First-principles data

When the reaction SnH4(g) + H* → SnH3* + H2(g) (exchange with a surface group; the two bonds swap partners) at a surface Sn atom next to Ge on hydrogen-passivated germanium (001) surface with 2×1 periodicity (surface cell area 2.56 nm²) is calculated with rev-vdW-DF2//r2SCAN+rVV10 (remark: not checked against measurements), the E_ads before reaction (negative = bound) is -0.21 eV, the E(separated products) − E(separated reactants) is -0.85 eV, the energy of the adsorbed products relative to the separated reactants, before desorption is -0.89 eV and the energy required to desorb the gaseous product is 0.04 eV.